Simulation summary

MoCl5 on free-standing single-layer h-BN, adsorbed as the whole molecule, 0.74 per square nanometre
functional: r2SCAN+rVV10
E_def(surface): 0.01 eV
deformation energy of the adsorbate: 0.06 eV
adsorbate-surface interaction energy E_int at the adsorbed geometry: -0.57 eV
nonlocal vdW term of the adsorption energy: -0.36 eV
change in zero-point vibrational energy on adsorption: 0.02 eV
highest adsorbate harmonic frequency: 464 cm-1

GeH4 adsorbed on bare GaAs(110), coverage 0.74 per nm², intact
functional: r2SCAN+rVV10
E_def(surface): 0.02 eV
deformation energy of the adsorbate: 0.03 eV
adsorbate-surface interaction energy E_int at the adsorbed geometry: -0.42 eV
nonlocal vdW term of the adsorption energy: -0.17 eV
change in zero-point vibrational energy on adsorption: 0.02 eV
highest adsorbate harmonic frequency: 2193 cm-1